{"compound": "LiBi3O8", "space_group": "C2/m", "method": "r²SCAN", "remark": "doubtful: two programs disagree under PBEsol", "formation energy [eV per atom]": -0.9}
{"compound": "Pd2AgSn6", "space_group": "C2/m", "method": "PBEsol", "mean density of states in a window of roughly ±0.2 eV centred on EF [states/eV per atom]": 0.365}
{"compound": "TiNb3S4Se4", "space_group": "P3m1", "system": "at 1.5 GPa", "method": "rVV10", "total magnetic moment per atom [μB per atom]": 0.1}
{"compound": "Ag2CuAsTe4", "space_group": "I-4", "method": "optB86b-vdW", "remark": "doubtful: it includes the strain energy of another functional's geometry", "formation energy [eV per atom]": 0.1}